Calculated properties

| formula | case | theory | remark | result |
|---|---|---|---|---|
| [CaF(OH)(H2O)6]⁰(aq) | distorted square antiprismatic, singlet | ωB97M-V/SMD//B3LYP-D4 with no outer waters | - | highest occupied orbital eigenvalue ε_H -10.058 eV; orbital energy of the possibly diffuse LUMO 0.486 eV; ΔE_solv (continuum model) -180.3 kJ/mol; dipole moment 7.42 D |
| water-solvated cation C5H10NO4⁺ | singlet, protonated at amine N and carboxyl O ×2; ligand, in any protonation state: L-glutamate | ωB97M-V/SMD//B3LYP-D4 with no outer waters | - | highest occupied orbital eigenvalue ε_H -11.085 eV; orbital energy of the possibly diffuse LUMO 0.789 eV; ΔE_solv (continuum model) -295.7 kJ/mol; electric dipole moment with respect to the center of mass 6.25 D |
| monocation [Zn(H2NSO3)(H2O)5]⁺ in water solution | octahedral, singlet, ligand bound by 1 amide N; ligand, in any protonation state: sulfamate | ωB97M-V/SMD//B3LYP-D4 with no outer waters | - | highest occupied orbital eigenvalue ε_H -10.637 eV; orbital energy of the possibly diffuse LUMO 0.382 eV; ΔE_solv (continuum model) -449.4 kJ/mol; electric dipole moment with respect to the center of mass 22.16 D |
| TiOF3(OH)²⁻ ion in water solution | distorted square pyramid, spin multiplicity 1 | ωB97M-V/SMD//B3LYP-D4 with no outer waters | - | highest occupied orbital eigenvalue ε_H -9.900 eV; orbital energy of the possibly diffuse LUMO 0.950 eV; ΔE_solv (continuum model) -901.9 kJ/mol; electric dipole moment with respect to the center of mass 3.05 D |
| aqueous [Pd(OH)3(H2O)]⁻ | square planar, singlet | ωB97M-V/SMD//B3LYP-D4 with no outer waters | - | highest occupied orbital eigenvalue ε_H -8.531 eV; orbital energy of the possibly diffuse LUMO 0.798 eV; ΔE_solv (continuum model) -355.0 kJ/mol; electric dipole moment with respect to the center of mass 6.03 D |
| [CoF2(H2O)4]⁰(aq) | octahedral, S = 3/2 | ωB97M-V/SMD//B3LYP-D4 with no outer waters | - | highest occupied orbital eigenvalue ε_H -9.206 eV; orbital energy of the possibly diffuse LUMO 0.614 eV; ΔE_solv (continuum model) -172.2 kJ/mol; dipole moment 6.19 D |
| CrO3Cl2²⁻ ion in water solution | trigonal bipyramidal, S = 0 | ωB97M-V/SMD//B3LYP-D4 with no outer waters | - | highest occupied orbital eigenvalue ε_H -8.906 eV; orbital energy of the possibly diffuse LUMO -0.401 eV; ΔE_solv (continuum model) -785.0 kJ/mol; electric dipole moment with respect to the center of mass 0.03 D |
| [Ta(C3H7NO2)(OH)5]⁰(aq) | octahedral, singlet, ligand bound by 1 carboxyl O, protonated at amine N; ligand, in any protonation state: β-alaninate | ωB97M-V/SMD//B3LYP-D4 with no outer waters | - | highest occupied orbital eigenvalue ε_H -10.261 eV; orbital energy of the possibly diffuse LUMO 0.763 eV; ΔE_solv (continuum model) -226.5 kJ/mol; dipole moment 20.53 D |
| [CoF6]³⁻ in aqueous solution | singlet with an octahedral ligand arrangement | ωB97M-V/SMD//B3LYP-D4 with no outer waters | a species may have a lower form | highest occupied orbital eigenvalue ε_H -10.136 eV; orbital energy of the possibly diffuse LUMO 1.352 eV; ΔE_solv (continuum model) -1955.3 kJ/mol; electric dipole moment with respect to the center of mass 0.00 D |
| aqueous [Pb(NH2OH)2(H2O)3]²⁺ ion | roughly square pyramidal, singlet, ligand bound by 1 O on N and 1 amine N, protonated at O on N and amine N; ligand, in any protonation state: hydroxylamine | ωB97M-V/SMD//B3LYP-D4 with no outer waters | - | highest occupied orbital eigenvalue ε_H -10.249 eV; orbital energy of the possibly diffuse LUMO 0.517 eV; ΔE_solv (continuum model) -890.5 kJ/mol; electric dipole moment with respect to the center of mass 8.99 D |
| aqueous [Pt(NH3)2(H2O)2]²⁺ ion | square-planar geometry, singlet state | ωB97M-V/SMD//B3LYP-D4 with no outer waters | - | highest occupied orbital eigenvalue ε_H -9.982 eV; orbital energy of the possibly diffuse LUMO 0.560 eV; ΔE_solv (continuum model) -908.4 kJ/mol; electric dipole moment with respect to the center of mass 0.51 D |
| aqueous C3H12N2²⁺ | singlet, protonated at amine N ×2; ligand, in any protonation state: 1,3-diaminopropane | ωB97M-V/SMD//B3LYP-D4 with no outer waters | - | highest occupied orbital eigenvalue ε_H -12.292 eV; orbital energy of the possibly diffuse LUMO 1.026 eV; ΔE_solv (continuum model) -908.0 kJ/mol; electric dipole moment with respect to the center of mass 2.41 D |
| aqueous [Ta(C5HF6O2)(OH)4] | distorted octahedral, singlet, ligand bound by 2 carbonyl O; ligand, in any protonation state: hexafluoroacetylacetonate | ωB97M-V/SMD//B3LYP-D4 with no outer waters | - | highest occupied orbital eigenvalue ε_H -9.797 eV; orbital energy of the possibly diffuse LUMO -0.672 eV; ΔE_solv (continuum model) -72.1 kJ/mol; dipole moment 4.23 D |
| aqueous [NbF4(OH)(H2O)] | distorted octahedral, singlet | ωB97M-V/SMD//B3LYP-D4 with no outer waters | - | highest occupied orbital eigenvalue ε_H -12.674 eV; orbital energy of the possibly diffuse LUMO -0.085 eV; ΔE_solv (continuum model) -80.7 kJ/mol; dipole moment 1.82 D |
| monocation [BiCl(OH)(H2O)4]⁺ in water solution | pentagonal pyramidal, singlet | ωB97M-V/SMD//B3LYP-D4 with no outer waters | - | highest occupied orbital eigenvalue ε_H -10.377 eV; orbital energy of the possibly diffuse LUMO 0.531 eV; ΔE_solv (continuum model) -366.1 kJ/mol; electric dipole moment with respect to the center of mass 12.94 D |
| monocation [GaCl2(H2O)4]⁺ in water solution | singlet with an octahedral ligand arrangement | ωB97M-V/SMD//B3LYP-D4 with no outer waters | - | highest occupied orbital eigenvalue ε_H -11.003 eV; orbital energy of the possibly diffuse LUMO 0.222 eV; ΔE_solv (continuum model) -319.5 kJ/mol; electric dipole moment with respect to the center of mass 0.07 D |
| [Al(C6H4O2)(OH)(H2O)3]⁰(aq) | octahedral, singlet, ligand bound by 2 phenolic O; ligand, in any protonation state: catecholate | ωB97M-V/SMD//B3LYP-D4 with no outer waters | - | highest occupied orbital eigenvalue ε_H -7.442 eV; orbital energy of the possibly diffuse LUMO 0.542 eV; ΔE_solv (continuum model) -158.0 kJ/mol; dipole moment 9.20 D |
| monocation [Ru(H2PO4)(H2O)5]⁺ in water solution | octahedral, singlet, ligand bound by 1 phosphoryl O, protonated at phosphoryl O ×2; ligand, in any protonation state: phosphate | ωB97M-V/SMD//B3LYP-D4 with no outer waters | - | highest occupied orbital eigenvalue ε_H -8.084 eV; orbital energy of the possibly diffuse LUMO 0.448 eV; ΔE_solv (continuum model) -376.9 kJ/mol; electric dipole moment with respect to the center of mass 12.43 D |
| aqueous [Ce(C2H3O2)(H2O)7]²⁺ ion | tricapped trigonal prismatic, doublet, ligand bound by 2 carboxyl O; ligand, in any protonation state: acetate | ωB97M-V/SMD//B3LYP-D4 with no outer waters | - | highest occupied orbital eigenvalue ε_H -9.016 eV; orbital energy of the possibly diffuse LUMO 0.239 eV; ΔE_solv (continuum model) -938.1 kJ/mol; electric dipole moment with respect to the center of mass 15.47 D |
| aqueous [Ti(C6H7O7)(OH)(H2O)3]²⁺ ion | distorted octahedral, singlet, ligand bound by 1 alcohol O and 1 carboxyl O, protonated at carboxyl O ×3; ligand, in any protonation state: citrate | ωB97M-V/SMD//B3LYP-D4 with no outer waters | - | highest occupied orbital eigenvalue ε_H -10.952 eV; orbital energy of the possibly diffuse LUMO -0.661 eV; ΔE_solv (continuum model) -895.0 kJ/mol; electric dipole moment with respect to the center of mass 20.80 D |
| aqueous HNO3 | singlet, protonated at O; ligand, in any protonation state: nitrate | ωB97M-V/SMD//B3LYP-D4 with no outer waters | - | highest occupied orbital eigenvalue ε_H -11.897 eV; orbital energy of the possibly diffuse LUMO 0.275 eV; ΔE_solv (continuum model) -13.8 kJ/mol; dipole moment 3.68 D |
| monocation [Co(C5H8NO2)(H2O)4]⁺ in water solution | octahedral, quartet, ligand bound by 1 amine N and 1 carboxyl O; ligand, in any protonation state: L-prolinate | ωB97M-V/SMD//B3LYP-D4 with no outer waters | - | highest occupied orbital eigenvalue ε_H -9.324 eV; orbital energy of the possibly diffuse LUMO 0.517 eV; ΔE_solv (continuum model) -414.2 kJ/mol; electric dipole moment with respect to the center of mass 19.06 D |
| aqueous [Hf(C3H2O4)2(H2O)3] | distorted pentagonal bipyramidal, singlet, ligand bound by 4 carboxyl O; ligand, in any protonation state: malonate | ωB97M-V/SMD//B3LYP-D4 with no outer waters | - | highest occupied orbital eigenvalue ε_H -10.176 eV; orbital energy of the possibly diffuse LUMO 0.532 eV; ΔE_solv (continuum model) -346.8 kJ/mol; dipole moment 23.87 D |
| monocation [Al(C5H7O2)2(H2O)2]⁺ in water solution | octahedral, singlet, ligand bound by 4 carbonyl O; ligand, in any protonation state: acetylacetonate | ωB97M-V/SMD//B3LYP-D4 with no outer waters | - | highest occupied orbital eigenvalue ε_H -9.197 eV; orbital energy of the possibly diffuse LUMO 0.301 eV; ΔE_solv (continuum model) -249.3 kJ/mol; electric dipole moment with respect to the center of mass 8.30 D |
| [SnCl(OH)4(H2O)]⁻(aq) | singlet with an octahedral ligand arrangement | ωB97M-V/SMD//B3LYP-D4 with no outer waters | - | highest occupied orbital eigenvalue ε_H -10.323 eV; orbital energy of the possibly diffuse LUMO 0.335 eV; ΔE_solv (continuum model) -319.9 kJ/mol; electric dipole moment with respect to the center of mass 6.44 D |
| [Cu(C2H6O7P2)(H2O)3]⁰(aq) | square pyramidal, doublet, ligand bound by 2 phosphoryl O, protonated at alcohol O and phosphoryl O ×2; ligand, in any protonation state: 1-hydroxyethane-1,1-diphosphonate | ωB97M-V/SMD//B3LYP-D4 with no outer waters | - | highest occupied orbital eigenvalue ε_H -9.721 eV; orbital energy of the possibly diffuse LUMO -0.806 eV; ΔE_solv (continuum model) -230.6 kJ/mol; dipole moment 17.37 D |
| triply charged cation [Sc(NH2OH)(H2O)6]³⁺ in water | capped octahedral, singlet, ligand bound by 1 O on N, protonated at amine N; ligand, in any protonation state: hydroxylamine | ωB97M-V/SMD//B3LYP-D4 with no outer waters | - | highest occupied orbital eigenvalue ε_H -11.370 eV; orbital energy of the possibly diffuse LUMO 0.266 eV; ΔE_solv (continuum model) -1812.6 kJ/mol; electric dipole moment with respect to the center of mass 4.96 D |
| [Ba(C6H4O2)(H2O)8]⁰(aq) | distorted bicapped square antiprismatic, singlet, ligand bound by 2 phenolic O; ligand, in any protonation state: catecholate | ωB97M-V/SMD//B3LYP-D4 with no outer waters | - | highest occupied orbital eigenvalue ε_H -7.173 eV; orbital energy of the possibly diffuse LUMO 0.332 eV; ΔE_solv (continuum model) -206.6 kJ/mol; dipole moment 19.16 D |
| aqueous [Co(NH2OH)2(H2O)4]²⁺ ion | octahedral, quartet, ligand bound by 1 O on N and 1 amine N, protonated at O on N and amine N; ligand, in any protonation state: hydroxylamine | ωB97M-V/SMD//B3LYP-D4 with no outer waters | - | highest occupied orbital eigenvalue ε_H -9.852 eV; orbital energy of the possibly diffuse LUMO 0.424 eV; ΔE_solv (continuum model) -902.7 kJ/mol; electric dipole moment with respect to the center of mass 9.82 D |
| triply charged cation [Fe(C6H5N3)(H2O)5]³⁺ in water | octahedral, sextet, ligand bound by 1 ring N, protonated at ring N; ligand, in any protonation state: benzotriazole | ωB97M-V/SMD//B3LYP-D4 with no outer waters | - | highest occupied orbital eigenvalue ε_H -9.543 eV; orbital energy of the possibly diffuse LUMO -2.747 eV; electric dipole moment with respect to the center of mass 20.29 D |
| Au(C2O4)(OH)²⁻ ion in water solution | linear, singlet, ligand bound by 1 carboxyl O; ligand, in any protonation state: oxalate | ωB97M-V/SMD//B3LYP-D4 with no outer waters | - | highest occupied orbital eigenvalue ε_H -9.149 eV; orbital energy of the possibly diffuse LUMO 1.071 eV; ΔE_solv (continuum model) -801.8 kJ/mol; electric dipole moment with respect to the center of mass 17.46 D |
| [Hf(NO2)(OH)3(H2O)2]⁰(aq) | distorted octahedral, singlet, ligand bound by 1 O; ligand, in any protonation state: nitrite | ωB97M-V/SMD//B3LYP-D4 with no outer waters | - | highest occupied orbital eigenvalue ε_H -9.808 eV; orbital energy of the possibly diffuse LUMO 0.693 eV; ΔE_solv (continuum model) -157.3 kJ/mol; dipole moment 8.85 D |